Calculations on an O vacancy (charge 0; 3.1 Å into the amorphous HfO2 from the interface; nearest its centre are Zn at 1.7 Å, Hf at 2.1 Å and Hf at 2.1 Å) in a stack of bilayer of a-HfO2 on top of a-InGaZn4O7 with PBEsol on HSE06 geometries (remark: atoms' shifts narrowly missed their lab check; one small model of the interface; includes a wider rearrangement of the stack) yield an initial-state shift in the 2p binding energy of one zinc atom caused by the defect centered 1.7 Å away of 0.34 eV, an initial-state Hf 4f core-level shift (CLS) in binding energy due to the defect for a single atom at 2.1 Å from its centre (lower in value of 2 inequivalent sites there) of -0.30 eV, an initial-state Hf 4f core-level shift (CLS) in binding energy due to the defect for a single atom at 2.1 Å from its centre (higher in value of 2 inequivalent sites there) of 0.38 eV, an initial-state shift in the 1s binding energy of one oxygen atom caused by the defect centered 2.3 Å away of -0.09 eV, an initial-state shift in the 1s binding energy of one oxygen atom caused by the defect centered 2.5 Å away of 0.38 eV and an initial-state shift in the 1s binding energy of one oxygen atom caused by the defect centered 2.6 Å away of 0.52 eV.